DFT results

Q: What does HSE06 give for tetragonal PbTeO3 in P41?
A: The calculated energy band gap is 3.83 eV.

Q: What does r2SCAN+rVV10 give for rhombohedral SrSn2As2 in R-3m?
A: The calculated energy band gap is 0.00 eV.

Task: estimate the r2SCAN+rVV10 result for monoclinic Hg2P3Cl in C2/c.
Answer: calculated energy band gap 1.35 eV

Task: estimate the HSE06 result for monoclinic ScPS4 in C2/m.
Answer: calculated energy band gap 2.41 eV

Q: What does vdW-DF3-opt2 give for Y2PI2 in P-3m1?
A: The calculated energy band gap is 0.00 eV.

Q: What does r2SCAN give for orthorhombic SmRhO3 in Pnma (remark: 4f levels left out)?
A: The calculated energy band gap is 1.01 eV.

Task: estimate the r2SCAN+rVV10 result for tetragonal GaZrTe in I4/mmm.
Answer: calculated energy band gap 0.00 eV

Task: estimate the HSE06 result for monoclinic K2AgSbCl6 in P21/c.
Answer: calculated energy band gap 2.74 eV

Task: estimate the HSE06 result for tetragonal Ba2ZnN2 in I4/mmm.
Answer: calculated energy band gap 1.24 eV

Q: What does DD-r2SCANH give for orthorhombic Na2S2O3 in Cmc21?
A: The calculated energy band gap is 7.20 eV.

Task: estimate the r2SCAN+rVV10 result for orthorhombic ScOBr in Pmmn.
Answer: calculated energy band gap 3.76 eV

Task: estimate the r2SCAN+rVV10 result for orthorhombic LaHfRh2 in Cmcm.
Answer: calculated energy band gap 0.00 eV

Q: What does r2SCAN give for trigonal K3GaV2O8 in P-3m1?
A: The calculated energy band gap is 3.77 eV.

Q: What does HSE06 give for rhombohedral Li3Bi5I12 in R3?
A: The calculated energy band gap is 2.51 eV.

In experiments on BiI3 (R-3), the optical gap is 1.81 eV (298 K, absorption edge, 200 um thick, optical transmission).
Q: What does DD-r2SCANH with spin-orbit coupling give for BiI3 in Cmcm?
A: The calculated energy band gap is 1.65 eV.

Q: What does r2SCAN give for tetragonal AcPt2Pb2 in P4/nmm?
A: The calculated energy band gap is 0.00 eV.